According to DFT (LDA), Fe3Pt (space group P4/mmm) (remark: doubtful: it includes the strain energy of another functional's geometry) has a ΔE_f of 0.0 eV atom⁻¹. According to rVV10, Bi4Te2S (space group R-3m) has a ΔE_f of -0.2 eV atom⁻¹.